Computed values

Compound  Space group  Functional  Result
hexagonal SmNiZn  #189  DFT-r2SCAN  unscreened plasma energy of free electrons 3.74 eV; least unscreened plasma energy over polarisations 3.22 eV; lowest plasmon 13.32 eV; plasmonic quality −ε1/ε2 at 633 nm 0.16; sunlight absorbed by an opaque piece 36 %; daylight through a 10 nm film 22 %
La3IrIn  Cmmm  DFT-r2SCAN  interband ε2 (0.5 eV) 66; interband ε2 (0.75 eV) 49; interband ε2 (1 eV) 36; interband ε2 (1.25 eV) 26; interband ε2 (1.5 eV) 24; interband ε2 (2 eV) 18
monoclinic C₄H₆Mn₂O₆  #14  r²SCAN+U+rVV10  nearest neighbours (H–O) 0.96 Å; nearest neighbours (H–C) 1.09 Å; nearest neighbours (C–O) 1.25 Å; nearest neighbours (Mn–O) 2.16 Å
ZnSO4·H2O  C2/c  DFT-r2SCAN  mean electron effective mass 0.51 electron masses